{"formula": "hydroxylated β-Ga2O3(010), with 5.8 terminal OH and 5.8 bridging OH per nm²", "case": "O atom (in C5H7O2; bonded to C; accepting 2 H bonds from O) of reacted acetylacetone (enol) (split into C5H7O2 (on Ga) and H (on O)), coverage 0.73 per nm²", "xc": "r²SCAN+rVV10", "remark": "other products may be lower", "internuclear distance of the oxygen-carbon bond [Å]": 1.27, "closest H···acceptor contact distance in hydrogen bonds received from O–H groups [Å]": 1.47, "vertical distance above the highest heavy atom of the adsorbate-free surface [Å]": 0.6}
{"formula": "bare Ir(111)", "case": "O atom (in CO; bonded to C) of reacted Co(CO)3(NO) (split into C2CoNO3 (on Ir) and CO (on Ir)), coverage 0.98 per nm²", "xc": "r²SCAN+rVV10", "remark": "other products may be lower", "internuclear distance of the oxygen-carbon bond [Å]": 1.15, "vertical distance above the highest heavy atom of the adsorbate-free surface [Å]": 3.2}